Computed values

garnet Al5O12Y3, interstitial argon (Ar_i) diffusion, charge state 0 by DFT (r2SCAN) (remark: In r2SCAN a form with the displaced host atom further from the guest, or the host further rearranged, lies up to 0.5 eV below the lowest compact form) → migration barrier in all three dimensions 0.46 eV
VP2O7 [P21], (10-1) surface, ending in O (out of 3 O) over O, P2O, 2 O (out of 3 O) and O, from the bulk band edges by hybrid DFT (HSE06) → conduction band minimum below the vacuum level 8.5 eV
CaFe2O4-type O4SrY2, (100) surface, outermost layer a half-occupied layer of Sr, subsurface O, O, Y2O, O, O, Y2O, O, O, 2 Sr and O by DFT (r2SCAN) → theoretical E_g(surface) 3.05 eV
N3O9Y [P2_1/c], (101) surface, outermost layer a half-occupied layer of O, subsurface a half-occupied layer of N2O4, YO, a half-occupied layer of O and NO by r2SCAN+rVV10 → E − E_VBM of occupied surface states 0.65 eV, mean in-plane tensile surface stress 0.1 N/m
CoO6SnTe [P-31c], (10-12) surface, outermost layer 2 O, subsurface O by r2SCAN+U → theoretical E_g(surface) 1.39 eV
GaNi2O4 [Fd-3m], (111) surface, outermost layer a half-occupied layer of Ni, subsurface Ga by DFT (r2SCAN) → mean in-plane tensile surface stress -0.9 N/m
Ag4SiO4 [P42/n], Si vacancy by r2SCAN with HSE06 band edges (remark: further charges may be stable) → unpaired electron count at charge +1 1, unpaired electron count at charge -2 0.00, unpaired electron count at charge -3 1
BPS4 [I222], Ge_B by r2SCAN+rVV10 with HSE06 band edges → unpaired electron count at charge +1 0.00, unpaired electron count at charge 0 1, unpaired electron count at charge -1 0.00
SnGeTe2 [Pm], (010) surface, ending in half a plane of GeTe over SnTe, from the bulk band edges by hybrid DFT (HSE06) → valence band maximum below the vacuum level 4.3 eV
Ba3In2P4 [C2/c], In_Ba, reduced coordinates (0, 0.1, 0.25), position 4e by DD-RSH-CAM (remark: further charges may be stable) → donor level (+1/0) above E_v 0.85 eV, donor level (+1/0) below E_c 1.07 eV, acceptor level (0/-1) above E_v 0.90 eV, acceptor level (0/-1) below E_c 1.02 eV
Mg6SSe5 [C2/m], vanadium-on-magnesium substitution, Wyckoff 4i, at 0.26 0 0.75 in direct coordinates by r2SCAN with HSE06 band edges → ZPL energy for electron capture by the +1 charge state 1.77 eV, lattice relaxation energy for electron capture by the +1 charge state 0.42 eV, average vibrational quantum for electron capture by a centre of charge +1 28 meV, S (Huang–Rhys, lower bound) for e⁻ capture at q = +1 15.1, classical ΔE_b for nonradiative electron capture at charge +1 1.07 eV, free-to-bound emission peak (radiative electron capture, initial q = +1) 1.35 eV
CeSb2 [Cmce], (111) surface, ending in Sb over Sb and Sb by r2SCAN+rVV10 → surface energy γ 0.9 J/m²
NiO5Ti2 [Cmcm], (001) surface, outermost layer a half-occupied layer of NiO, subsurface O by r2SCAN+U → offset of the empty surface band minimum below the bulk CBM 0.10 eV, mean in-plane tensile surface stress 0.4 N/m
CuO2Se2Sr2Zn [P3m1], (10-11) surface, outermost layer a half-occupied layer of O, subsurface Sr and, on the other side, outermost layer a half-occupied layer of O, subsurface Zn by DFT (r2SCAN) → mean E_surf 0.76 J/m², average tensile surface stress (τ_11 + τ_22)/2 -0.5 N/m
AgMoO6P [P2_1/c], V_Ag, reduced coordinates (0.08, 0.21, 0.13), position 4e by r2SCAN with HSE06 band edges (remark: further charges may be stable) → unpaired electron count at charge 0 1, unpaired electron count at charge -1 0.00
AlCa3Sb3 [Pnma], (100) surface, outermost layer Sb, subsurface Ca by r2SCAN+rVV10 → mean in-plane tensile surface stress 0.8 N/m
Hg5Te4Se [R3m], (0001) surface, ending in Te over Hg, Te, Hg, Te, Hg and Te by r2SCAN+rVV10 → electron work function 6.0 eV
F4Sn [I4/mmm], Li_i, in the growth environment that most promotes this defect by r2SCAN+rVV10 with HSE06 band edges (remark: further charges may be stable) → defect formation energy ΔH_D,q (q = +1, E_F = E_V) -3.72 eV
α-quartz SiO2 [P3221], Mg on Si's site next to interstitial K by hybrid DFT (HSE06) (remark: the host may rearrange around Mg_Si–K_i(+1); Mg_Si–K_i(+1) may not be converged; shallow levels aren't counted) → highest stable charge state 1 e
C16H16I2O14Zn2 [C2], (10-1) surface, outermost layer O (out of HO), subsurface O (out of HO), 2 H, C (out of COI), OI (out of COI), H (out of HO), H (out of HO) and CH by r2SCAN+rVV10 → surface energy γ 0.3 J/m²
AsRuTa [F-43m], (110) surface, outermost layer AsRuTa, subsurface AsRuTa by DFT (r2SCAN) → electron work function 4.1 eV
CsBi2Br7 [P-1], (011) surface, ending in 2 Br over CsBr, from the bulk band edges by r2SCAN+rVV10 → valence band maximum below the vacuum level 6.8 eV
CuTe [P4/nmm] by r2SCAN+rVV10 → NN Cu–Te separation 2.58 angstrom
La3Ir0.625Nb0.375O7 [Cmcm], configurationally random alloy by DFT (r2SCAN) → formation energy from the elements -3.1 eV/atom